{"formula": "H interstitial near the Si3N4–Si(111) interface", "case": "distance to interface 2 = 0.8 Å, in a-Si3N4, CN(N) = 1 at q = +1, CN(Si) = 1 at q = -1", "xc": "HSE06", "remark": "one site in one model; the H stays a proton, with its electrons on the stack's own atoms; this method missed its lab check; includes rebonding", "vertical trap level E_T − E_V(Si) for charge 0 → +1 [eV]": 0.15, "structural relaxation energy after vertical charging, q = 0 to q = +1 [eV]": 0.42, "mass-weighted distortion ΔQ (+1/0) [amu^½ Å]": 7.4}
{"formula": "a Si vacancy near the interface of Al2O3 on Si(001)", "case": "4.6 Å into the Si from interface 2, the lower (001) face of Si against Al2O3, at a site bonded to 4 Si", "xc": "HSE06", "remark": "one site in one model; a nearby site is lower; a lower state of another sort isn't counted; not converged with the cell's size; this method missed its lab check; includes rebonding", "vertical trap level E_T − E_V(Si) for charge -1 → -2 [eV]": 1.47, "structural relaxation energy after vertical charging, q = -1 to q = -2 [eV]": 0.61, "vertical trap level E_T − E_V(Si) for charge -2 → -1 [eV]": 0.60, "structural relaxation energy after vertical charging, q = -2 to q = -1 [eV]": 0.26, "mass-weighted distortion ΔQ (-1/-2) [amu^½ Å]": 13.0}